First-principles data

The reaction C4H9S* + H2O → BuSH + OH* at a full inhibitor layer of butanethiol (bound by BuSH → C4H9S* + ½ H2; 5.6 per nm²) on bare TiN(100) (1.78 nm² cell) was studied in r2SCAN+rVV10, where its d_TS(H–S) of the bond formed in the reaction equals 1.51 Å, its O–H separation at the saddle point for the bond that breaks equals 1.33 Å, its S-Ti interatomic distance at the TS geometry (shorter of two bonds broken in the reaction) equals 2.63 Å, its sulfur–titanium distance in the transition state for the longer of the two such bonds broken in the reaction equals 3.72 Å, its lower bound on the saddle-point imaginary frequency equals 512 cm^-1 and its zero-point energy correction to the transition-state energy relative to the separated reactants equals -0.04 eV. Within r2SCAN+rVV10, the reaction C6H13S* + H2O → HexSH + OH* at a full inhibitor layer of hexanethiol (bound by HexSH → C6H13S* + ½ H2; 5.7 per nm²) on bare Ru(0001) (1.57 nm² cell) is found to have a d_TS(H–S) of the bond formed in the reaction of 1.53 Å, an O–H separation at the saddle point for the bond that breaks of 1.32 Å, a smallest of the 3 scissile sulfur–ruthenium bond distances at the transition state of 2.40 Å, a longest of the 3 scissile S–Ru bond lengths in the TS geometry of 3.33 Å, a lower bound on the saddle-point imaginary frequency of 740 cm^-1 and a zero-point energy correction to the transition-state energy relative to the separated reactants of -0.07 eV.